Calculated properties

## Na₂LiMnH₆ [P3̄m1]
LDA results
softest optical mode frequency at q = 0 (negative if unstable): 128.8 1/cm

## C₂N₂S [Pbca], +3% biaxial strain in the (100) plane
GW (G0W0 from PBE) results
theoretical E_g: 6.96 eV

## Na₄UO₅ [I4/m], +1.5% uniaxial strain along [001]
PBEsol results
theoretical smallest valence-to-conduction band gap at the same k-point: 2.236 eV

## ordered GaTe₀.₅Se₀.₅ [P3m1], P3m1 order with 0% unlike pairs
r2SCAN+D3(BJ) results
total energy with respect to the P6̄m2 configuration with 33% unlike-atom pairs: 0.607 meV per atom

## ordered In₀.₅Al₀.₅As₀.₇₅Sb₀.₂₅ [Fmm2]
r2SCAN results
hole eff. mass (directional harmonic avg.): 0.152 mₑ

## C6H9InF3NO [P21/c]
r2SCAN+D3(BJ) results
remark: doubtful: two programs disagree under rVV10
effective mass of electrons: 6.25 mₑ

## HfTaW₂Ge₂ [P4mm], on the lattice of HfTaV2Ge2
HSE06 results
density of states within about 0.2 eV of the Fermi energy: 0.398 states/eV per atom
elastic stiffness coefficient c11: 335.2 GPa
elastic stiffness coefficient c12: 400.6 GPa
elastic stiffness coefficient c13: 144.9 GPa
elastic stiffness coefficient c33: 487.8 GPa
elastic stiffness coefficient c44: 101.3 GPa

## Fe₅Cd [Cmmm], on the lattice of Fe5Zn
vdW-DF-cx results
net magnetization: 1.82 μ_B/atom

## MoCr₃B₄ [Pm]
PBEsol+DMFT results
largest lasting magnetic moment of any d shell in the paramagnetic regime: 0.347 μ_B
instantaneous d-shell moment (maximum over sites): 1.927 μ_B
mass enhancement m*/m: 1.290

## LaSc₂ZnN [P4/mmm]
HISS results
cell volume per atom: 20.2 Å³ per atom

## C₈H₆CrO₄ [P1̄]
r2SCAN results
remark: doubtful
effective mass of electrons: 8.56 mₑ

## Co₄Ni₃Ga [I4/mmm], on the lattice of Pt4Ni3Ga
LDA results
density of states within about 0.2 eV of the Fermi energy: 1.711 states/eV per atom
spin polarization ratio near the Fermi energy: -74.99 %
largest on-site spin moment: 1.609 μ_B

## Na2LiCa6N3Te3 [C2/m]
r2SCAN results
theoretical smallest valence-to-conduction band gap at the same k-point: 0.550 eV

## Sn₃S₄Te₂ [P3m1], -1% biaxial strain in the (0001) plane
r2SCAN+D3(BJ) results
perpendicular strain ε_⊥ along the (0001) normal: 0.991 %

## Ba₂SrPbTe₄ [P2/m]
WC results
cell volume per atom: 38.1 Å³ per atom

## Ba₂CuO₃ [Immm], +3.6% biaxial strain in the (001) plane, other dimensions held
r2SCAN results
reflectance at 589 nm: 12.35 %
refractive index n (λ = 589 nm): 2.062
optical extinction coefficient at a wavelength of 589 nm: 0.187
refractive index n (λ = 193 nm): 2.019
optical extinction coefficient at a wavelength of 193 nm: 0.672